- Mo [Im-3m], Mg on Mo's site at the 1/2⟨111⟩ screw dislocation, Burgers vector 1/2⟨111⟩, line along ⟨111⟩, one defect per 8.1 Å of line: RPBE on PBEsol geometries (remark: the same calculation in r2SCAN missed its lab check in other metals) binding energy to the dislocation (positive if they attract) 0.39 eV